When NaLiB2O4 (space group I-4) (at p = 1.5 GPa) is calculated with GGA-PBE, the volumetric change is -0.988 %.
When Pb3SeTe2 (space group P-3m1) (at p = 3 GPa) is calculated with GGA-PBE, the volumetric change is -6.143 %.